Calculated properties

Sr₂CN₂F₂(11-20) surface (No. 164), 4.0-Å-thick slab by r2SCAN+D4 => EA 1.06 eV